crystal	space group	case	theory	result
CuPtBiS3	P212121	(001) surface, 12.5 Å film	HSE06	ionisation energy 5.58 eV
tetragonal PtRuTa$_{2}$	I4/mmm	-	MACE-MPA-0 (machine-learned potential)	mean atomic volume 16.3 A^3/atom